First-principles data

At the r²SCAN level, intermetallic ScTiRh2 in #123 shows an unscreened free-carrier plasma energy ħω_p of 4.71 eV, a lowest unscreened intraband plasma energy over electric-field directions of 3.95 eV, a lowest plasmon frequency of 11.41 eV, a −ε1/ε2 at 633 nm of 0.00, a solar energy absorption of an opaque layer of 44 % and a visible light transmittance of a 10 nm film of 33 %.